freestanding HfO2 membrane with (110) faces and 2 cation layers, derived from the tetragonal P42/nmc polymorph, indexed on a 3.6 × 3.6 × 5.2 Å cell, in-plane lattice relaxed, with areas as cut, bare; one-shot HSE06 on r2SCAN+rVV10 orbitals and geometries (remark: not checked against measurements); energy of the uncleaved crystal above the bulk monoclinic phase (space group P21/c): 155.5 meV per cation
a 4-atom Nb cluster on α-cristobalite SiO2(101) with 2.4 OSiMe3 and 2.4 OH per nm², unreacted with the surface; r2SCAN+rVV10 (remark: this method missed its lab check; may include a change of the surface itself; an atom lies within the surface; the two forms lie at unlike depths, so it's no preference of shape; rests on an intact structure that is metastable against reacting with the surface); heaped or upright form energy, taken relative to the flat-lying form: -0.21 eV
reaction [WO3(OH)]⁻(aq) + C6H6O(aq) ⇌ [WO2(C6H5O)(OH)2]⁻(aq), ligand, in any protonation state: phenolate; ωB97M-V/C-PCM//B3LYP-D4 with no outer waters (remark: not checked against measurements, and ωB97M-V/SMD's mean absolute error on binding constants is 9.3 log units); log10 equilibrium constant (25 °C): -2.0
splitting of surface-bound SiH2I2 into adsorbed SiH2I and one iodine adatom on the silicon-terminated (10-12) face of NbSi2 precovered with 6.5 bromine atoms per square nanometer, 1.53 nm² cell; rev-vdW-DF2 (remark: the surface itself rearranges; the layer rearranges into a higher form than its reference, and a lower one may exist; the barrier may be too low, as DFT didn't follow the whole path); stretched I-Si bond length in the TS geometry (bond breaking): 2.97 Å; ν_imag of the transition state (magnitude, slab frozen): 73 cm⁻¹; net Bader charge of the adsorbate at the transition state: -0.21 e; ZPE(TS) − ZPE(reactant state): -0.04 eV